DFT results

In8SnO8 in Fm-3m / r2SCAN, from the optical spectrum / plasma energy of the free electrons 2.68 eV
Sc2Ti3Ni4CuSn4Sb in Imm2 / r2SCAN meta-GGA / density 6.94 g/cm³ / energy above competing phases 38 meV/atom / cohesive energy 4.64 eV/atom
MgTa2S4 in Pnnm, wavelength: 193 / HSE06 hybrid DFT / refractive index at 193 nm on HSE06's bands 2.94 / birefringence at 193 nm on HSE06's bands 0.438
CsBaAsSe4 in Pnma / r2SCAN+rVV10 / volume 32.7 Å³/atom
MgGaAlSiN4 in I-4 / r2SCAN+rVV10 / magnetic moment 0.00 μB/atom
Pd4Be7Si in P-3m1, spin-orbit: if heavy / anisotropic Eliashberg theory in r2SCAN / superconducting temperature by anisotropic Eliashberg theory in r2SCAN, with any correction for spin-orbit coupling 1.3 K
Ca2SnGeTe4 in Cm / G0W0@r2SCAN (with r2SCAN's spin-orbit coupling added) / calculated least direct gap by G0W0 with spin-orbit coupling 0.70 eV / calculated excess of the least direct gap over the band gap by G0W0 with spin-orbit coupling 0.00 eV
Ti5CdB8 in P-6m2 / r2SCAN meta-GGA / volume 10.0 Å³/atom
NiPd4O5 in Ama2 / r2SCAN+U / formation energy -0.74 eV/atom
Ta10Ga5GeC2 in Amm2, (001) surface / r2SCAN meta-GGA / surface energy 2.40 J/m2
Sc3HfTiN5 in R3m / r2SCAN meta-GGA / contrast of the reflectance between polarisations at 555 nm 5 points
Sr4AlNbO8 in P2_1/c / r2SCAN+rVV10 / magnetic moment 0.00 μB/atom
La2YPo3 in P-3m1 / r2SCAN meta-GGA / formation energy -1.37 eV/atom
Cu3Ni2VO6 in C2/m / r2SCAN meta-GGA / density 5.89 g/cm³ / energy above competing phases 45 meV/atom / cohesive energy 4.87 eV/atom / states at Fermi level 0.17 per eV per atom
Na4B5C5 in Cm / anisotropic Eliashberg theory in r2SCAN / superconducting temperature by anisotropic Eliashberg theory in r2SCAN 89.3 K
Sc4HfTiN6 in C2 / r2SCAN meta-GGA / ratio of the second-greatest to the greatest of the three principal plasma energies 0.99 / share of sunlight that a flat surface absorbs 51 % / transmittance of daylight through a film 200 nm thick 15 % / plasmonic quality −ε1/ε2 at 555 nm 0.00 / reflectance at 555 nm 8 % / contrast of the reflectance between polarisations at 555 nm 0 points